DFT results

Pt<sub>Si</sub><sup>×</sup> in Zr<sub>2</sub>PtSi<sub>2</sub> in Immm (35-atom supercell, elemental reference states) was studied in WC (remark: doubtful: it includes the strain energy of another functional's geometry), where its defect formation energy equals 0.63 eV. A neutral Li vacancy in LiO in P42/mnm (32-atom cell, Li-rich) was studied in AM05 (remark: doubtful: it includes the strain energy of another functional's geometry), where its defect formation energy equals 3.70 eV. Within DFT-HSE06, V<sub>Zr</sub><sup>×</sup> (11-fold site) in Zr<sub>6</sub>CoSe<sub>2</sub> in P31m (27-atom supercell, elemental reference states) (remark: doubtful: it includes the strain energy of another functional's geometry) is found to have a defect formation energy of 2.04 eV. Within r²SCAN+rVV10, a neutral Ir-on-W antisite in W2IrCo in P4/mmm (32-atom cell, from the pure elements) is found to have a defect formation energy of -0.09 eV. Within DFT-HSE06, S<sub>Ge</sub><sup>×</sup> in Sr<sub>4</sub>GeS<sub>5</sub> in I4 (40-atom supercell, elemental reference states) is found to have a defect formation energy of 2.04 eV. Within mBEEF, V<sub>Al</sub><sup>×</sup> in YCu<sub>3</sub>Al<sub>2</sub> in P6/mmm (54-atom supercell, elemental reference states) (remark: doubtful: it includes the strain energy of another functional's geometry) is found to have a defect formation energy of 1.85 eV. S<sub>Se</sub><sup>×</sup> in ordered LuSe<sub>0.75</sub>S<sub>0.25</sub> in Pm-3m (32-atom supercell, elemental reference states) was studied in PET-OMat-S (machine-learned potential), where its defect formation energy equals -0.67 eV. H<sub>i</sub><sup>×</sup> in CsHSe in R3m (36-atom supercell, elemental reference states) was studied in SevenNet-0 (machine-learned potential), where its defect formation energy equals 1.11 eV. Sb<sub>Sn</sub><sup>×</sup> in ZnGaSnSb<sub>3</sub> in Imm2 (30-atom supercell, elemental reference states) was studied in r²SCAN+SOC (remark: doubtful: it includes the strain energy of another functional's geometry), where its defect formation energy equals 0.90 eV. Within DFT-PBEsol, P<sub>As</sub><sup>×</sup> in Al<sub>6</sub>NP<sub>4</sub>As in Pm (48-atom supercell, elemental reference states) is found to have a defect formation energy of -0.46 eV. Within DFT-HSE06, a neutral Ta-on-Hf antisite in a sheet of Hf2TaSe6 (36-atom cell, from the pure elements) (remark: doubtful: it includes the strain energy of another functional's geometry) is found to have a defect formation energy of 1.71 eV. Within vdW-DF2, V<sub>La</sub><sup>×</sup> in La<sub>3</sub>ZrSb<sub>5</sub> in P6<sub>3</sub>/mcm (36-atom supercell, elemental reference states) (remark: doubtful: it includes the strain energy of another functional's geometry) is found to have a defect formation energy of 3.15 eV. V<sub>Si</sub><sup>×</sup> (site 1 of 6) in VMoPt<sub>4</sub>Si<sub>6</sub> in Pm (24-atom supercell, elemental reference states) was studied in DFT-r2SCAN, where its defect formation energy equals 2.68 eV. Within DFT (LDA), V<sub>P</sub><sup>×</sup> (next to 2 Al, 1 Ga and 1 P) in ordered Ga<sub>0.5</sub>Al<sub>0.5</sub>P in P2/m (48-atom supercell, elemental reference states) (remark: doubtful: it includes the strain energy of another functional's geometry) is found to have a defect formation energy of 2.64 eV. Within r²SCAN+SOC, V<sub>Sn</sub><sup>×</sup> in YAu<sub>4</sub>Sn in P4/mmm (24-atom supercell, elemental reference states) is found to have a defect formation energy of 0.84 eV. Sb<sub>i</sub><sup>×</sup> in YScSb<sub>2</sub> in P-3m1 (36-atom supercell, elemental reference states) was studied in optB86b-vdW (remark: doubtful: it includes the strain energy of another functional's geometry), where its defect formation energy equals 2.07 eV.